Within Meep, on r2SCAN with the gap of HSE06, PbPTe3 in R-3, no. 148 is found to have a wire-grid extinction ratio at 365 nm of 42.7 dB and a wire-grid transmittance at 365 nm of 62 %.